Calculated properties

r²SCAN shifted to the HSE06 gap run on PtGe3P2 in P1 finished: refractive index n (λ → ∞) = 4.36, ε∞ = 19.0, index of refraction at 589 nm = 4.80, long-wavelength birefringence = 0.330, optical birefringence at 589 nm = 0.952, direct absorption edge (α = 1 μm⁻¹) = 0.97 eV
r²SCAN shifted to the HSE06 gap run on Na2Tl3RhF9 in P-3m1 finished: refractive index n (λ → ∞) = 2.38, ε∞ = 5.65, index of refraction at 589 nm = 1.55, long-wavelength birefringence = 0.751, optical birefringence at 589 nm = 0.377, direct absorption edge (α = 1 μm⁻¹) = 0.81 eV
r²SCAN+rVV10 shifted to the HSE06 gap run on Li2CeBr6 in P-31c finished: refractive index n (λ → ∞) = 1.99, ε∞ = 3.97, index of refraction at 589 nm = 2.13, long-wavelength birefringence = 0.061, optical birefringence at 589 nm = 0.088, direct absorption edge (α = 1 μm⁻¹) = 2.83 eV
r²SCAN+rVV10 shifted to the HSE06 gap run on Rb2ThI4Br2 in C2/m finished: refractive index n (λ → ∞) = 1.93, ε∞ = 3.72, index of refraction at 589 nm = 2.00, long-wavelength birefringence = 0.058, optical birefringence at 589 nm = 0.073, Abbe no. = 19
r²SCAN+rVV10 shifted to the HSE06 gap run on K2SCl6 in Fm-3m finished: refractive index n (λ → ∞) = 2.19, ε∞ = 4.79, index of refraction at 589 nm = 2.39, Abbe no. = 6.3, direct absorption edge (α = 1 μm⁻¹) = 2.94 eV, calculated absorption threshold measured from the band-gap energy = 0.32 eV
r²SCAN shifted to the HSE06 gap run on UTeO6 in P21/c finished: refractive index n (λ → ∞) = 2.09, ε∞ = 4.39, index of refraction at 589 nm = 2.18, long-wavelength birefringence = 0.004, optical birefringence at 589 nm = 0.005, Abbe no. = 17
r²SCAN shifted to the HSE06 gap run on lithium bismuth scandium sulfide (Li4BiSc3S8) in R-3m finished: refractive index n (λ → ∞) = 2.57, ε∞ = 6.61, index of refraction at 589 nm = 2.76, long-wavelength birefringence = 0.181, optical birefringence at 589 nm = 0.252, direct absorption edge (α = 1 μm⁻¹) = 3.02 eV
r²SCAN shifted to the HSE06 gap run on potassium tetracyanothallate(III) (KTl(CN)4) in I41/a finished: refractive index n (λ → ∞) = 1.58, ε∞ = 2.49, index of refraction at 589 nm = 1.60, long-wavelength birefringence = 0.001, optical birefringence at 589 nm = 0.001, Abbe no. = 45
r²SCAN shifted to the HSE06 gap run on actinium iridium hydride (AcIrH4) in C2/c finished: refractive index n (λ → ∞) = 2.76, ε∞ = 7.63, index of refraction at 589 nm = 3.18, long-wavelength birefringence = 0.400, optical birefringence at 589 nm = 0.825, direct absorption edge (α = 1 μm⁻¹) = 2.28 eV
r²SCAN+U shifted to the HSE06 gap run on magnesium iron palladium oxide (MgFe2PdO6) in R3 finished: refractive index n (λ → ∞) = 2.57, ε∞ = 6.62, index of refraction at 589 nm = 2.85, long-wavelength birefringence = 0.013, optical birefringence at 589 nm = 0.018, Abbe no. = 5.3
r²SCAN shifted to the HSE06 gap + SOC run on bismuth gallium tantalum oxide (Bi2GaTaO7) in Imma finished: refractive index n (λ → ∞) = 2.47, ε∞ = 6.08, index of refraction at 589 nm = 2.61, long-wavelength birefringence = 0.100, optical birefringence at 589 nm = 0.124, Abbe no. = 13
r²SCAN+rVV10 shifted to the HSE06 gap run on lead europium iodide (PbEuI4) in P2/m finished: refractive index n (λ → ∞) = 2.07, ε∞ = 4.29, index of refraction at 589 nm = 2.15, long-wavelength birefringence = 0.057, optical birefringence at 589 nm = 0.076, direct absorption edge (α = 1 μm⁻¹) = 2.92 eV